DFT (r2SCAN) predicts that HfOsGe (P-62m) has a B0 of 223 GPa.